Computed values

compound & system & theory & remark & decadic logarithm of the reactive sticking coefficient at 300 °C in the absence of blocking by the layer \\
\hline
reaction CH3CH2OH* → CH3CHOH* + H* on Mo(110) with 1.1 toluene per nm² preadsorbed & supercell area of 1.75 nm² & harmonic transition-state theory on optB88-vdW//rev-vdW-DF2 & the same calculation in rev-vdW-DF2 missed its lab check on clean surfaces' barriers; any barrier to entering the layer is left out & -2.1 \\